| crystal | space group | theory | result |
|---|---|---|---|
| ZnPd8Ti2 | C2/m | DFT-r2SCAN | absolute value of eQV_zz/h at the zinc nucleus 7.71 MHz; Zn NQR frequency ν_NQR (highest line) 2.30 MHz |
| HfCr2Pt9 | P4/mmm | DFT-r2SCAN | absolute value of eQV_zz/h at the chromium nucleus 0.847 MHz; Cr NQR frequency ν_NQR (highest line) 0.424 MHz |
| C21H14IN | P-1 | r2SCAN+rVV10 | absolute value of eQV_zz/h at the iodine nucleus 1802 MHz; I NQR frequency ν_NQR (highest line) 540 MHz |
| PaNi2Cs2S4 | C2/m | DFT-r2SCAN | absolute value of eQV_zz/h at the nickel nucleus 27.1 MHz; Ni NQR frequency ν_NQR (highest line) 15.5 MHz |
| CoRbCl3 | P63/mmc | r2SCAN+U+rVV10 | absolute value of eQV_zz/h at the cobalt nucleus 88.0 MHz; Co NQR frequency ν_NQR (highest line) 18.9 MHz; principal EFG component V_zz at the Cl site -7.77 ×10²¹ V/m²; EFG asymmetry (Cl) 0.39; absolute value of eQV_zz/h at the chlorine nucleus 15.4 MHz; Cl NQR frequency ν_NQR (highest line) 7.87 MHz |
| K2ZnZr2F12·6H2O | P21/c | DFT-r2SCAN | absolute value of eQV_zz/h at the zinc nucleus 5.20 MHz; Zn NQR frequency ν_NQR (highest line) 1.38 MHz; principal EFG component V_zz at the Zr site 5.90 ×10²¹ V/m²; EFG asymmetry (Zr) 0.86; absolute value of eQV_zz/h at the zirconium nucleus 25.1 MHz; Zr NQR frequency ν_NQR (highest line) 6.80 MHz |
| BaNiCuAs2 | I-4m2 | DFT-r2SCAN | absolute value of eQV_zz/h at the nickel nucleus 3.82 MHz; Ni NQR frequency ν_NQR (highest line) 1.91 MHz; principal EFG component V_zz at the Cu site 1.01 ×10²¹ V/m²; EFG asymmetry (Cu) 0.00; absolute value of eQV_zz/h at the copper nucleus 5.36 MHz; Cu NQR frequency ν_NQR (highest line) 2.68 MHz |
| Al4Fe2HfSc | Pm | DFT-r2SCAN | absolute value of eQV_zz/h at the hafnium nucleus 1460 MHz; Hf NQR frequency ν_NQR (highest line) 313 MHz |
| Sc2Al3Ge | R-3m | DFT-r2SCAN | absolute value of eQV_zz/h at the aluminum nucleus 6.55 MHz; Al NQR frequency ν_NQR (highest line) 1.89 MHz; principal EFG component V_zz at the Ge site 0.07 ×10²¹ V/m²; EFG asymmetry (Ge) 0.00; absolute value of eQV_zz/h at the germanium nucleus 0.351 MHz; Ge NQR frequency ν_NQR (highest line) 0.058 MHz |
| K2PdAs2Se6 | P-3 | r2SCAN+rVV10 | absolute value of eQV_zz/h at the arsenic nucleus 122 MHz; As NQR frequency ν_NQR (highest line) 61.2 MHz; principal EFG component V_zz at the Se site -36.9 ×10²¹ V/m²; EFG asymmetry (Se) 0.69 |
| Cu4BaAs2 | R-3m | DFT-r2SCAN | absolute value of eQV_zz/h at the arsenic nucleus 9.31 MHz; As NQR frequency ν_NQR (highest line) 4.66 MHz |
| NbMoRh6 | P4/mmm | DFT-r2SCAN | absolute value of eQV_zz/h at the molybdenum nucleus 0.400 MHz; Mo NQR frequency ν_NQR (highest line) 0.120 MHz |
| GaIn2Y5 | Pbam | DFT-r2SCAN | absolute value of eQV_zz/h at the gallium nucleus 21.8 MHz; Ga NQR frequency ν_NQR (highest line) 11.4 MHz |
| ordered Cs0.5Na0.5C | Pbcm | DFT-r2SCAN | absolute value of eQV_zz/h at the sodium nucleus 2.11 MHz; Na NQR frequency ν_NQR (highest line) 1.10 MHz |
| Sn4PdIr3Ba2 | P-4m2 | DFT-r2SCAN | absolute value of eQV_zz/h at the palladium nucleus 162 MHz; Pd NQR frequency ν_NQR (highest line) 48.5 MHz |
| Y2Rh2Pd | P4/mbm | DFT-r2SCAN | absolute value of eQV_zz/h at the palladium nucleus 134 MHz; Pd NQR frequency ν_NQR (highest line) 40.3 MHz |
| Ga2Ir2MgSr | P-3m1 | DFT-r2SCAN | absolute value of eQV_zz/h at the magnesium nucleus 7.90 MHz; Mg NQR frequency ν_NQR (highest line) 2.37 MHz; principal EFG component V_zz at the Ga site 5.52 ×10²¹ V/m²; EFG asymmetry (Ga) 0.00; absolute value of eQV_zz/h at the gallium nucleus 22.8 MHz; Ga NQR frequency ν_NQR (highest line) 11.4 MHz |
| CaLaO2I | P21/m | r2SCAN+rVV10 | absolute value of eQV_zz/h at the lanthanum nucleus 65.0 MHz; La NQR frequency ν_NQR (highest line) 13.9 MHz; principal EFG component V_zz at the I site 4.81 ×10²¹ V/m²; EFG asymmetry (I) 0.98; absolute value of eQV_zz/h at the iodine nucleus 80.0 MHz; I NQR frequency ν_NQR (highest line) 21.2 MHz |
| Co2LaSiP | I4mm | DFT-r2SCAN | absolute value of eQV_zz/h at the cobalt nucleus 28.2 MHz; Co NQR frequency ν_NQR (highest line) 6.04 MHz; principal EFG component V_zz at the Si site 4.61 ×10²¹ V/m²; EFG asymmetry (Si) 0.00; principal EFG component V_zz at the P site 5.07 ×10²¹ V/m²; EFG asymmetry (P) 0.00 |
| Rh2NiMgN | P4/mmm | DFT-r2SCAN | absolute value of eQV_zz/h at the nitrogen nucleus 0.647 MHz; N NQR frequency ν_NQR (highest line) 0.485 MHz |
| VLi2KCl6 | R-3 | r2SCAN+U+rVV10 | absolute value of eQV_zz/h at the lithium nucleus 0.013 MHz; Li NQR frequency ν_NQR (highest line) 0.006 MHz; principal EFG component V_zz at the V site 7.73 ×10²¹ V/m²; EFG asymmetry (V) 0.00; absolute value of eQV_zz/h at the vanadium nucleus 9.72 MHz; V NQR frequency ν_NQR (highest line) 2.08 MHz |
| CrRbF6 | R-3 | r2SCAN+U | absolute value of eQV_zz/h at the chromium nucleus 45.4 MHz; Cr NQR frequency ν_NQR (highest line) 22.7 MHz; principal EFG component V_zz at the F site 9.67 ×10²¹ V/m²; EFG asymmetry (F) 0.47 |
| PdCaBa | P21/m | DFT-r2SCAN | absolute value of eQV_zz/h at the calcium nucleus 2.86 MHz; Ca NQR frequency ν_NQR (highest line) 0.610 MHz; principal EFG component V_zz at the Pd site 5.50 ×10²¹ V/m²; EFG asymmetry (Pd) 0.43; absolute value of eQV_zz/h at the palladium nucleus 87.8 MHz; Pd NQR frequency ν_NQR (highest line) 25.5 MHz |
| Mn4CsCl9 | I41/a | r2SCAN+U+rVV10 | absolute value of eQV_zz/h at the manganese nucleus 10.1 MHz; Mn NQR frequency ν_NQR (highest line) 2.77 MHz |